Computed values

At the LDA level, a (100) slab of tetragonal Al8Ru (I4/mmm) (t_film = 12.6 Å) shows a calculated band gap of 0.00 eV. At the SCAN level, substitutional tungsten on the titanium site in hexagonal Ir2Sn3Ti3 (P-62m) (1/9 substitution) (remark: doubtful: it includes the strain energy of another functional's geometry) shows an energy of substitution of 2.41 eV. According to r2SCAN, orthorhombic Ru5Si3 (Pbam) has an a of 5.231 angstrom, a unit-cell parameter b of 9.783 angstrom and a unit cell dimension c of 4.020 angstrom. At the PBEsol level, orthorhombic CHf3Ni (Cmcm) shows an electronic density of states near the Fermi level (within about 0.4 eV) of 0.670 states/eV per atom. At the r2SCAN+SOC level, a neutral sulfur monovacancy (site 6 of 6) in a sheet of S6Se2Sn3Ta (36-atom supercell) (remark: doubtful) shows a WF of 5.24 eV. According to SevenNet-l3i5 (machine-learned potential), a neutral rhodium-on-copper antisite defect in tetragonal Cu4LaRh2 (I4/mmm) (pure-element reservoirs, 28-atom supercell) has a defect formation enthalpy ΔHf of -0.16 eV. At the HSE03 level, substitutional silicon on the platinum site in B20 AlPt (doped with 12.5% silicon) shows an electronic density of states near the Fermi level (within about 0.4 eV) of 0.224 states/eV per atom. According to SOGGA, Mg3Zn4Se7 (R3m) has a formation energy from the elements of -0.83 eV atom⁻¹.